Computed values

- cubic aluminum in Fm-3m, Co_Al-O_i pair, 108-site supercell, 4.41 Å apart, sharing 1 host neighbour, O beside 4 Al: PBEsol on rescaled r2SCAN geometries (remark: not checked against measurements; takes r2SCAN's k-mesh correction, which is too large for this functional; too high if the lone guest has a lower state with a moment; may not be converged with the k-mesh) binding energy (positive for attraction) 0.050 eV
- isolated neutral Ge–W diatomic system, lowest electronic state found, relative to the separate atoms: scalar-relativistic Hartree-Fock (remark: not checked against measurements; lacks spin-orbit coupling, which matters here) pair interaction energy at an interatomic distance of 1.6 Å 13.78 eV, pair interaction energy at an interatomic distance of 1.8 Å 5.509 eV, pair interaction energy at an interatomic distance of 2 Å 1.851 eV, pair interaction energy at an interatomic distance of 2.2 Å 0.294 eV
- bare (0001) surface of β-Si3N4, band of the rock of CH3 bonded to C (mixed with the rock of CH2 bonded to C and N; the 4th highest in wavenumber of 4 such; one mode per cell) at the reacting site after the step Hf(NEtMe)4 → Hf(NEtMe)3* + NEtMe*, 1.5 nm² cell: r2SCAN+rVV10 (remark: not checked against measurements; the product may have lower forms) IR band intensity per simulation cell (electric field along the surface normal) 0.0 km/mol
- non-crystalline Al2O3 layer over a non-crystalline InGaZn4O7 underlayer, O vacancy with added 2 H (charge +4; 0.1 Å into the amorphous InGaZn4O7 from the interface; nearest its centre are O at 1.6 Å, Zn at 1.8 Å and O at 2.0 Å) in a stack: PBEsol on HSE06 geometries (remark: atoms' shifts narrowly missed their lab check; one small model of the interface; includes a wider rearrangement of the stack; the passivant doesn't stay bonded at the defect) defect-induced initial-state ΔEB(O 1s) for one atom at a distance of 1.6 Å from the defect center 2.03 eV, defect-induced initial-state ΔEB(Zn 2p) for one atom at a distance of 1.8 Å from the defect center 1.99 eV, defect-induced initial-state ΔEB(O 1s) for one atom at a distance of 2.0 Å from the defect center 2.31 eV, defect-induced initial-state ΔEB(Al 2p) for one atom at a distance of 2.0 Å from the defect center 1.87 eV, defect-induced initial-state ΔEB(Zn 2p) for one atom at a distance of 2.3 Å from the defect center 1.34 eV, defect-induced initial-state ΔEB(O 1s) for one atom at a distance of 2.6 Å from the defect center 1.71 eV
- MoF6 on trimethylsilylated α-cristobalite SiO2(101) (2.4 OSiMe3 and 2.4 OH per nm²), coverage 0.61 per nm², intact: r2SCAN+rVV10 (remark: one of several forms of this termination) shortest nonbonded distance from Mo of the adsorbed species to H of the substrate surface 3.12 Å, maximum adsorption-induced Mo–F bond length change -0.007 Å
- amorphous In-Ga-O with In:Ga = 1:1, Ga atom (bonded to 4 O; 3.58 Å from the defect) at interstitial H (charge -1; as H on metal; nearest metals Ga at 1.5 Å, In at 1.9 Å, In at 3.1 Å, Ga at 3.2 Å and Ga at 3.2 Å): r²SCAN (remark: not checked against measurements; a learned potential made the glass; usually not the lowest form at this charge; without the cell's charged background, about 0.2 eV higher per unit of positive charge; with the core hole its sign may differ) initial-state Ga 1s core-level binding energy shift relative to the Ga average in the defect-free film 0.07 eV, initial-state ΔBE(Ga 1s) vs. the same atom without the defect -0.07 eV
- Ru in P63/mmc, jump of one solute V atom into a neighboring Ru vacancy, 2.64 Å jump with fractional vector 0.33, 0.67, 0.5: RPBE + a wind-force scattering model (remark: the same calculation in r2SCAN missed its lab check; its sign is often wrong in transition metals) electron-wind coefficient K = Z*_wind ρ for current along the jump (negative for a push along the electron flow) 119 μΩ-cm
- β′-AgMg: r2SCAN + Boltzmann transport (remark: this method missed its lab check) resistivity due to electron-phonon scattering at 295 K 3.67 μΩ-cm, resistivity due to electron-phonon scattering at 373 K 4.69 μΩ-cm, resistivity due to electron-phonon scattering at 673 K 8.61 μΩ-cm
- OAc⁻ formation via Pt atom loss upon electron attachment to gas-phase Pt(OAc): r2SCAN-D4//ωB97X-D3(BJ) (remark: not checked against measurements; a ground state's spin is unsure) thermochemical threshold at 0 K 0.05 eV
- amorphous In-Ga-Zn-O (In:Ga:Zn = 2:3:1), O atom (bonded to 1 In and 3 Ga; to 3 Ga without the defect; 3.13 Å from the defect) at interstitial H (charge -1; as a hydroxyl; nearest metals Ga at 2.5 Å, Ga at 2.6 Å, Ga at 2.6 Å, In at 2.9 Å and In at 2.9 Å): LAK on r2SCAN geometries (remark: such values missed their lab check; a learned potential made the glass; it may ionize in a larger cell; metals trap two of the electrons, and in HSE06 such forms are almost never as stable as charge +1) C_Q (e²qQ/h) of ¹⁷O 2.76 MHz
- Hf-alloyed BaTiO3 perovskite with 2 Hf on the Ti sublattice per 8 formula units, one quasi-random cell, stress-free, space group Cm: r2SCAN+rVV10 (remark: not checked against measurements) O character of the VBM 0.99, CBM Ti fraction 0.84, CBM Hf fraction 0.07, CBM O fraction 0.07
- BN in F-43m, interstitial Cu, charge -1, no free-carrier scattering, 1e20 defects/cm³: r2SCAN + T-matrix and Boltzmann transport (remark: this method missed its lab check on dopants that give free carriers; the defect's scattering is probably a little low) κL (300 K, boundary MFP 20 nm) 49.0 W/mK, κL (300 K, boundary MFP 100 nm) 101 W/mK, κL (300 K, boundary MFP 1000 nm) 153 W/mK
- aqueous cleavage of the Si-N bond of Si(NH2)2(OH)-NHSiH3 (a cluster model of silicon nitride) by water (helped by NH4⁺), 3 further explicit waters, etchant at 1 mol/L, an alternative to the lowest path found, associative path: ωB97M-V/SMD//B3LYP-D4 (remark: this method missed its lab check; a structure keeps a stray imaginary mode; ωB97M-V's Si-N barriers are far below those from measured etch rates) effective activation Gibbs energy at 25 °C (maximum rise above the lowest preceding minimum, reactants included) 43.6 kJ mol⁻¹
- amorphous In-Ga-Zn oxide (In:Ga:Zn = 4:2:3), Zn atom (bonded to 4 O; 2.37 Å from the defect) at interstitial H (charge -1; as a hydroxyl; nearest metals Zn at 2.4 Å, Zn at 2.6 Å, Ga at 2.7 Å, In at 2.8 Å and In at 2.8 Å): LAK on r2SCAN geometries (remark: such values missed their lab check; a learned potential made the glass; metals trap two of the electrons, and in HSE06 such forms are almost never as stable as charge +1) nuclear quadrupole coupling constant C_Q of ⁶⁷Zn 26.2 MHz
- diamond-cubic Ge in Fd-3m, Te on Ge's site, charge +2, no free-carrier scattering, 1e20 defects/cm³, 300 K, relaxation-time approximation: HSE06 (partly with r2SCAN force constants) + T-matrix and Boltzmann transport (remark: the same calculation in r2SCAN missed its lab check on dopants that give free carriers; from a small supercell, whose images affect the defect strongly) frequency below which phonons contribute 50% of κL 1.1 THz, phonon mean-free-path threshold below which 50% of heat conduction occurs 780 nm
- copper (111) (clean starting surface, added bromine coverage 1.5 nm⁻²), recoil ejection of Br from the surface, kick along the outward normal to the Br atom, which has 3 Br-Cu bonds to the surface and is outermost, 0.66 nm² cell at 0 K: RPBE on r2SCAN geometries (remark: the same calculation in r2SCAN missed its lab check on differences between elements' cohesive energies) rigid dissociation energy for loss of neutral Br (no atoms relaxed) 2.57 eV
- an isolated pair of neutral Co and Ag atoms, lowest electronic state found, relative to the separate atoms: scalar-relativistic MP2 (remark: not checked against measurements) pair interaction energy at an interatomic distance of 1.5 Å 13.70 eV, pair interaction energy at an interatomic distance of 1.6 Å 8.200 eV, pair interaction energy at an interatomic distance of 1.8 Å 1.987 eV, pair interaction energy at an interatomic distance of 2 Å -0.575 eV, pair interaction energy at an interatomic distance of 2.2 Å -1.513 eV
- wurtzite-phase Al0.67Sc0.33N (0001) layer between two grounded Ru-terminated RuAl (001) contacts, 8 cation planes thick, ordered alloy with zigzag chains of the rarer cation, CsCl-type RuAl strained to fit the film, abrupt single-domain model: r2SCAN+rVV10 (remark: not checked against measurements) mean cation–anion relative polar displacement along the plane normal in the bulk 0.50 Å
- Er-doped rocksalt AlN with 50% of the cation sites substituted, stress-free, one quasi-random Al24Er24N48 cell: r²SCAN (remark: not checked against measurements) a 4.589 Å
- pristine W(110) compared with an amorphous Si3N4 surface carrying 4.3 NH2 and 4.3 NH groups per nm², initial uptake of tetrakis(dimethylamido)hafnium after the inhibitor trimethoxy(propyl)silane (100 Pa; a layer with a one-molecule gap in each cell wherever it stays), precursor at 10 Pa: transition-state theory on rev-vdW-DF2//r2SCAN+rVV10 (no better than guessing on published processes) (remark: this method missed its lab check on sticking probabilities; first steps on ideal surfaces, not a film's selectivity; one patch of a glass that a learned potential made; the slab has a lower form; this approach missed its lab check on selectivity) log10(R_W(110)/R_Si3N4) for uptake at 150 °C 3.5
- the product complex of the gas-phase reaction Si(CH3)3(OCH3) + Si(OH)(NH2)3 → Si(CH3)3(OSi(NH2)3) + CH3OH, singlet; second reactant: a molecular model of a silanol on nitride; surface modeled: silicon nitride: PBE0-D3(BJ)//ωB97X-D3(BJ) (remark: not checked against measurements) relative enthalpy ΔH at 298 K (isolated reactants taken as zero) -56.3 kJ mol⁻¹
- gas-phase dissociative ionization e⁻ + InMe2(OH2) → InMe2 + H2O⁺ + 2 e⁻: r2SCAN-D4//ωB97X-D3(BJ) (remark: not checked against measurements) thermochemical threshold at 0 K 12.68 eV
- orthorhombic nickel monosilicide in Pnma, anti-site disordering, long-range order parameter 0.75, where 1 is ordered and 0 random: r2SCAN on PBEsol geometries (remark: the lattice partly rebuilt itself on relaxing; a cell changed shape, which a film might not allow; not fully relaxed) g(EF), electronic density of states per atom at the Fermi level 0.33 states/(eV atom), per-atom energy increase over the pristine crystal 0.172 eV/atom
- free pair of neutral aluminum atoms, lowest electronic state found, relative to the separate atoms: scalar-relativistic PBE0 (remark: not checked against measurements) pair interaction energy at an interatomic distance of 0.8 Å 105.6 eV, pair interaction energy at an interatomic distance of 0.9 Å 68.74 eV, pair interaction energy at an interatomic distance of 1 Å 46.97 eV, pair interaction energy at an interatomic distance of 1.1 Å 33.34 eV, pair interaction energy at an interatomic distance of 1.2 Å 24.25 eV, pair interaction energy at an interatomic distance of 1.3 Å 17.70 eV
- SeF4 + O⁻ channel of DEA to gaseous SeOF4: PBE0-D3(BJ)//ωB97X-D3(BJ) (remark: not checked against measurements) thermochemical threshold at 0 K 0.42 eV
- α-Al2O3 in R-3c, S on O's site, charge 0, atom: O with 4 Al at 1.80 to 2.04 Å, 3.8 Å from the defect: PBEsol ΔSCF on r2SCAN geometries (remark: such values missed their lab check) O 1s XPS chemical shift relative to the defect-free host 0.32 eV
- silicon, Tc at a substitutional site (Tc_Si), charge +1, spin 1, about Td symmetry: HSE06 (remark: not fully relaxed) sum of Si atomic spin populations 0.06 electrons, sum of Tc atomic spin populations 1.94 electrons
- 4-layer hexagonal (4H) form of CdHfO3, stress-free, space group P1: r2SCAN+rVV10 (remark: not checked against measurements; the 4H hexagonal cell's phonons weren't tested) mean cadmium–ligand distance 2.261 Å, ECoN(Cd) 4.7, mean hafnium–ligand distance 2.082 Å, ECoN(Hf) 5.8
- the gas-phase dissociation GaCl(PH3)⁻ → GaCl⁻ + PH3: ωB97M-V//ωB97X-D3(BJ) (remark: not checked against measurements) ΔE of dissociation at 0 K 0.12 eV
- Ca atom dissolved interstitially in amorphous SiBCN with 8% H content, charge 0, mean over cells' lowest sites: HSE06 on r2SCAN geometries (remark: not checked against measurements; the glass is a bond-switching model; the guest binds to a flaw of the glass in some cells; the glass settled further in some cells) solution energy relative to a free Ca atom -5.10 eV
- gas-phase dissociative electron attachment e⁻ + SiCl(OEt) → Si(OEt)⁻ + Cl: CCSD(T)//ωB97X-D3(BJ) (remark: not checked against measurements) thermochemical threshold at 0 K 4.18 eV
- thermal ALD of Mo on Mo(321) from MoCp(CO)2(NO), then NH3, doses: 10 Pa for 2 s then 100 Pa for 10 s, with 5 s purges: a mean-field microkinetic model on rev-vdW-DF2 (worse than guessing on published processes) (remark: this model missed its lab check; every site acts as a step edge in the model; the model has no sink for the precursor's carbon, so any that stays limits growth; saturation is unsure, as dense layers rebuild the surface; no growth of Mo, with solid C favoured; that may be false, as this functional puts deposition too far uphill) net Mo growth per cycle at 200 °C 0.00 atoms/nm², net Mo growth per cycle at 300 °C 0.00 atoms/nm², net Mo growth per cycle at 400 °C 0.053 atoms/nm²